First-principles data

Au5Ag5Sn2 (C2/m) by r2SCAN+rVV10 => electronic density of states near the Fermi level (within about 0.4 eV) 0.267 states/eV per atom